Calculated properties

formula, symmetry, case, method, remark, result
Ni2TaTe3, "P21/m, no. 11", "isolated sheet, 2L", r2SCAN+rVV10, -, cleavage energy 0.4 J/m2
AlTa3, "Pm-3n, no. 223", "point defect Nb_Ta, 1 of 24 replaced", r²SCAN, -, density of states within about 0.4 eV of the Fermi level 1.124 states/eV per atom
HgSe2Zn, "I-42d, no. 122", "point defect Ag_Zn, 1 of 8 replaced", r2SCAN+D3(BJ), -, substitution energy 2.0 eV
PtNi2Cu3, Cm, "(010) surface, 5.2 Å film", GGA-PBEsol, -, surface energy 2.2 J/m2
MgO4Os, -, "slab model of the (010) surface, approximately 13 Å in thickness, {110}-oriented in the parent tetragonal frame, sulfur in place of the outermost oxygen", GGA-PBEsol, -, mean distance to the nearest neighbour 1.939 Å; height between the outermost atoms 13.61 Å; distance from a replaced site to the nearest atom of the rest of the film 2.277 Å
4Hb-tantalum(IV) selenide, "P63/mmc, no. 194", "point defect Te_Se (site 1 of 2), 1 of 24 replaced", HSE06+D3(BJ), -, substitution energy 0.8 eV
MgCd2Te3, P3m1, "neutral Cd vacancy (site 4 of 4), 36-atom cell, from the pure elements", r2SCAN+SOC, doubtful: it includes the strain energy of another functional's geometry, formation energy 2.9 eV
Ir8Mo(100) surface, "I4/mmm, no. 139", d_slab = 4.1 Å, PBEsol+DMFT, -, calculated band gap 0.0 eV
Ag2CaF8Zn, "C2/m, no. 12", "neutral point defect V_Ag, 24-atom supercell, elemental reference states", r²SCAN, -, formation energy 2.8 eV
L12 Rh3Ti, -, "point defect Ge_Ti, 1 of 8 replaced", GGA-PBEsol, -, substitution energy 1.4 eV
fluorite-type cobalt disilicide, -, "point defect Fe_Si, 1 of 32 replaced", r²SCAN, -, density of states within about 0.4 eV of the Fermi level 0.365 states/eV per atom; spin polarisation near the Fermi level 4.04 %; net spin moment of the cell 2.935 μB; largest spin moment on one atom 2.734 μB
Ti5Cu3, P4/mmm, "neutral Ti-on-Cu antisite (site 2 of 2), 32-atom cell", GGA-PBEsol, -, density of states within about 0.4 eV of the Fermi level 0.948 states/eV per atom